Computed values

With PET-MAD, anharmonic (SCPH), on a structure that the potential relaxed and DFT didn't, we obtain for KB₂F₇ (No. 29) (temperature: 300) a lowest static frequency in the superlattice at 300 K by SCPH in a learned potential of -18 cm⁻¹, a static frequency of the softest mode that doubles the cell at 300 K by SCPH in a learned potential of -18 cm⁻¹, a static frequency of the lowest optical mode at Γ, if it's polar, at 300 K by SCPH in a learned potential of -18 cm⁻¹, an anharmonicity σ, with zero-point motion, at 300 K by SCPH in a learned potential of 0.34 and an anharmonicity σ, without zero-point motion, at 300 K by SCPH in a learned potential of 0.40. Calculations on MnPaF₆ (No. 225) (temperature: 300) with PET-OMat, anharmonic (SCPH) (on a structure that the potential relaxed and DFT didn't) yield a lowest static frequency in the superlattice at 300 K by SCPH in a learned potential of 25 cm⁻¹, a static frequency of the softest mode that doubles the cell at 300 K by SCPH in a learned potential of 31 cm⁻¹, an anharmonicity σ at 300 K by SCPH in a learned potential of 0.30, a vibrational free energy at 300 K by SCPH in a learned potential of -12.5 meV per atom and a temperature from which it is stable by SCPH in a learned potential of 0.0 K.